SnGeO2 in P4/nmm, +0.8% biaxial strain in the (001) plane by rev-vdW-DF2 → electron band mass 0.29 mₑ
Ge2SeTe in Cm, +1% biaxial strain in the (010) plane by r²SCAN → electron band mass 0.24 mₑ
GeSi2 in Cm, -0.8% uniaxial strain along [010] by PBEsol (remark: doubtful: the gap is so narrow that the bands may be inverted) → electron band mass 0.28 mₑ
ScIn4Al3N8 in Pm, on the lattice of ScGa4Al3N8 by mBJ → electron band mass 0.33 mₑ
SnGe2O6 in C2, +2.4% biaxial strain in the (001) plane, other dimensions held by r²SCAN → electron band mass 0.41 mₑ
Sc2InAlN4 in P2/m by LDA → electron band mass 0.51 mₑ
ordered RbTa0.5Nb0.5O3 in Pmm2, No. 25, at 5 GPa by PBE → electron band mass 0.47 mₑ
ordered SnHf0.5Ti0.5O3 in Amm2, No. 38, +1.2% uniaxial strain along [001] by PBEsol → electron band mass 0.98 mₑ